r2SCAN+D3(BJ)-ATM predicts that CdIn4P4Se (R3m) (+3.6% shear strain between [1-100] and [11-20]) has a strain energy of 3.560 meV/atom and a shearing stress (τ) of 1.217 GPa.

SevenNet-0 (machine-learned potential) gives AuCuAl2Se4 (I-4) (+1.12% shear strain between [100] and [001]) a strain energy of 0.199 meV/atom and a shearing stress (τ) of 0.246 GPa.